First-principles data

Formula; Space group; System; Functional; Remark; Result
amorphous SiO2 with 4.1 OH per nm²; -; "Cl atom (in a molecule with no bond to the surface; bonded to 3 F) of intact adsorbed ClF3, coverage 0.69 per nm²"; r2SCAN on r2SCAN+rVV10 geometries; "one small patch, and a learned potential made the glass; the surface is metastable, as it has a lower form; less sure, as electrons probably drifted into a level that the hole pulls down; a charge-transfer final state, so the main line may lie higher"; "Bader charge of Cl (with the core hole, counting its charge) 1.26 e; adsorbate's gain of Bader electrons with the core hole (which overstates the charge transfer) 0.42"
Si2ON2 (disilicon dinitride oxide); Cmc2_1, #36; bismuth replacing silicon (BiSi); DFT (r2SCAN); -; "Bader charge of the Bi atom (defect charge +1) 2.23 e; Bader charge of the Bi atom (defect charge -1) 1.77 e; Bader charge of the Bi atom (defect charge -4) 0.72 e"
polar orthorhombic (Pca21) HfO2 with Si on 6.25% of the cation sites; -; clamped to the polar phase's (001) plane at +1% biaxial strain, in its own lowest orientation, one quasi-random Hf30Si2O64 cell; r2SCAN+rVV10; -; "effective coordination number of Si 5.3; mean bond length of Si 1.801 Å; effective coordination number of Hf 6.3; mean bond length of Hf 2.116 Å; effective coordination number of O 3.1; mean bond length of O 2.080 Å"
Si–H bond cleavage by aqueous HF in Si(OSiH3)(SiH3)2-H (a cluster model of the native oxide on Si); -; 3 further explicit waters, etchant at 1 mol/L, associative path; PBE0-D3(BJ)/SMD//B3LYP-D4; this method missed its lab check; "Gibbs energy of the reactant complex relative to the separated reactants (25 °C) 29.7 kJ/mol; Gibbs energy of the first transition state relative to the separated reactants (Si-F forms and 2 H transfers, 25 °C) 54.6 kJ/mol; Gibbs energy of the intermediate relative to the separated reactants (adduct, 25 °C) 45.1 kJ/mol; Gibbs energy of the second transition state relative to the separated reactants (Si-H breaks and H transfer, 25 °C) 67.4 kJ/mol; Gibbs energy of the product complex relative to the separated reactants (25 °C) -36.0 kJ/mol"
zinc-blende gallium monoarsenide; F-43m, #216; manganese replacing gallium (MnGa), charge -1, 5 unpaired electrons, no free-carrier scattering, 1e20 defects/cm³; HSE06 (partly with r2SCAN force constants) + T-matrix and Boltzmann transport; "the same calculation in r2SCAN missed its lab check on dopants that give free carriers; leaves out scattering by the defect's spin or reorientation"; lattice thermal conductivity at 300 K (with only the defect's mass change) 45.1 W/(m K)
amorphous multicomponent oxide with In, Ga and Zn cations in a mole ratio of 1:3:6; -; "Ga atom (bonded to 5 O; to 4 O without the defect; 2.46 Å from the defect) at interstitial H (charge +1; as a hydroxyl; nearest metals Zn at 2.4 Å, Ga at 2.4 Å, Ga at 2.5 Å, Ga at 2.5 Å and Zn at 2.6 Å)"; DFT (r2SCAN); "such values missed their lab check; a learned potential made the glass; includes a lasting rearrangement of the glass"; "quadrupole coupling C_Q of ⁷¹Ga -16.5 MHz; field-gradient asymmetry η 0.24"
reaction Al(C2H5)* + H* → Al* + C2H6* on Al/Co-terminated CoAl(110); -; -; r2SCAN+rVV10//rev-vdW-DF2; "this method puts whole depositions too far uphill; the slab's lower magnetic state isn't used"; reaction energy (each species adsorbed separately) 1.03 eV
B2 RuAl; Pm-3m; Mo on Al's site; DFT (r2SCAN); not checked against measurements; "relaxation volume 3.2 Å³; slope of the formation energy with tensile biaxial strain in the (001) plane -47 meV/%; slope of the formation energy with tensile strain under uniaxial stress along [100] -16 meV/%"
Gd-doped polar orthorhombic HfO2 (Pca2₁) with Gd on 6.25% of cation sites and charge-compensating vacancies on 1.56% of O sites; -; (111) film at -2% biaxial strain, one quasi-random Hf30Gd2O63 cell, single domain, axis 1 the long one and 3 along the polarization as counted from fluorite; DFT-LDA; not checked against measurements; "piezoelectric constant e33 -1.86 C/m²; piezoelectric constant e31 -0.78 C/m²; piezoelectric constant e32 -1.46 C/m²; piezoelectric constant e15 -0.04 C/m²; piezoelectric constant e24 0.77 C/m²"
Si(100)-(2×1), with one NH2 and one H on each dimer, and every NH2 on the same side of the row; -; "band of the symmetric N-H stretch of NH2 bonded to Si (the higher in wavenumber of 2 such; one mode per cell) at the reacting site after the step N-H* + MoO2Cl2 → N-MoO2Cl* + HCl, 1.2 nm² cell"; DFT (PBEsol); the product may have lower forms; harmonic wavenumber 3421 cm-1
gas-phase reaction GaMe2(acac) → GaMe2 + acac; -; acac: acetylacetonato; PBE0-D3(BJ); not checked against measurements; "bond dissociation enthalpy at 298 K 444.2 kJ/mol; reaction entropy at 298 K and 1 bar 211 J/(mol K)"
MoBr2* + H* → MoBr* + HBr* on Si-terminated tetragonal MoSi2(112); -; -; r2SCAN+rVV10//rev-vdW-DF2; this method puts whole depositions too far uphill; reaction energy (each species adsorbed separately) 2.01 eV
amorphous Al2O3 with 7.2 OH/nm²; -; "reaction O-H* + AlMe2(OiPr) → O-AlMe2* + iPrOH (AlMe2(OiPr) = isopropoxodimethylaluminium) at a full inhibitor layer of aniline (bound by aniline + OH* → C6H6N* + H2O; 4.5 per nm²), 1.11 nm² cell"; optB88-vdW//r2SCAN+rVV10; "not checked against measurements; a higher saddle may lie on the way; one patch of a glass that a learned potential made; the slab has a lower form"; "transition-state energy (relative to the separated reactants) 2.34 eV; activation barrier (from the adsorbed state) 3.03 eV; shift of the transition-state energy by the inhibitor (inhibited less uninhibited surface, each at its best site) 4.74 eV"
Al(C2H5)(acac) adsorbed on Al/Sc-terminated Al3Sc(111); -; acac: acetylacetonate; RPBE//rev-vdW-DF2; the same calculation in rev-vdW-DF2 missed its lab check; formation energy (against Al(s), CH4(g), H2O(g) and H2(g)) 6.55 eV
beta-trisilicon tetranitride; -; interstitial carbon atom (C_{i}), net spin 1 μB at charge -3 and 0 μB at charge -4, in a metastable form at charge -3; hybrid DFT (HSE06); "one charge is never the lowest (negative U); the same atoms are lower as another defect; an unsure charge correction; from an extrapolated curve; such barriers missed their lab check, and real ones can be far lower"; classical capture barrier from the configuration-coordinate curves (hole capture at charge -4) 2.34 eV
surface decomposition of CH2CHC* to CHCHC* + H* on the Si termination of NiSi2(111); -; -; optB88-vdW//rev-vdW-DF2; the same calculation in rev-vdW-DF2 missed its lab check; activation barrier from the adsorbed reactant 1.42 eV
amorphous multicomponent oxide with In, Ga and Zn cations in a mole ratio of 2:2:1; -; "In atom (bonded to 5 O; 3.95 Å from the defect) at interstitial H (charge -1; as H on metal; nearest metals Zn at 1.8 Å, In at 1.8 Å, Ga at 2.5 Å, Ga at 3.1 Å and In at 3.2 Å)"; LAK on r2SCAN geometries; "such values missed their lab check, which had only other elements; a learned potential made the glass; usually not the lowest form at this charge"; quadrupole coupling C_Q of ¹¹⁵In -237 MHz
bare W(110); -; "reaction Mo(NMe2)4 → C8H23MoN4* + H* (by C-H scission; Mo(NMe2)4 = tetrakis(dimethylamido)molybdenum) at a full inhibitor layer of butanethiol (bound by BuSH → C4H9* + S* + ½ H2; 2.7 per nm²), less one molecule per cell,, 1.48 nm² cell, gas at 10 Pa"; transition-state theory on optB88-vdW//r2SCAN+rVV10; "not checked against measurements; an unconfirmed saddle; with estimated vibrations"; "log10 of the reverse rate constant in s⁻¹ (250 °C) 4.9; log10 of the reaction probability per collision (250 °C) -3.7"
cleavage of IrCl(CO)* into IrCl* and CO* on IrSi(011) terminated by Si (axis convention b < a < c); -; -; harmonic transition-state theory on rev-vdW-DF2; this method missed its lab check on barriers; "log10 of the forward rate constant in s⁻¹ (200 °C) 1.0; log10 of the forward rate constant in s⁻¹ (300 °C) 3.1; log10 of the forward rate constant in s⁻¹ (400 °C) 4.5; log10 of the backward rate constant in s⁻¹ (300 °C, per site at unit coverages) 8.5"
amorphous InGaO_x (In/Ga = 1/5); -; O atom (bonded to 1 In and 2 Ga at 1.84 to 2.30 Å), defect-free, quenched sample 1; LAK on r2SCAN geometries; "such values missed their lab check; a learned potential made the glass"; quadrupole coupling C_Q of ¹⁷O 4.17 MHz
the reaction TaNBr4* + H* → TaNBr3* + HBr* on N-terminated ε-TaN(10-11); -; -; RPBE//rev-vdW-DF2; this method puts whole depositions too far uphill; reaction energy (each species adsorbed separately) 1.19 eV
gas-phase dissociative ionization e⁻ + Sn(NMe2) → Sn⁺ + NMe2 + 2 e⁻; -; -; ωB97M-V//ωB97X-D3(BJ); not checked against measurements; thermochemical threshold energy at 0 K 9.51 eV
amorphous phase of Na2Si2O5; -; reaction Si-O + H2O → Si-OH + H-O of one molecule with one Si-O bond, at one 1.67 Å bond picked for a low product, with the attacked Si bonded to 4 O, and the leaving O to 2 Si and 1 Na at angles of 92° and 150° to the bond, in the product; r2SCAN+rVV10; "a learned potential made the glass; other bonds change too"; "distance from the attacked Si to the leaving O 3.81 Å; distance from the attacked Si to the molecule's O 1.66 Å; distance from the molecule's O to the transferred H 3.80 Å; distance from the leaving O to the transferred H 1.00 Å"
aqueous conversion of [Cu(C3H6NO3)(H2O)2] (distorted seesaw, singlet, ligand bound by 1 alcohol OH and 1 amine N, protonated at coordinated alcohol O) to [Cu(C3H6NO3)(H2O)3] (tetrahedral, singlet, ligand bound by 1 amine N, protonated at alcohol O); -; "balanced by liquid water; ligand, in any protonation state: L-serinate"; r2SCAN-D4/SMD//B3LYP-D4 with no outer waters; "not checked against measurements; a structure keeps a stray imaginary mode"; standard Gibbs energy change at 25 °C 13.5 kJ/mol